| crystal | case | functional | remark | Ev-referenced 0/-1 charge-state transition energy at +2% biaxial strain in the (001) plane, most favourable orientation [eV] |
|---|---|---|---|---|
| silicon-I | Au_{Si}-Na_{i} pair, charge-state-specific ground-state geometry | HSE | the spin is unsure; a charge isn't stable at this strain | 0.807 |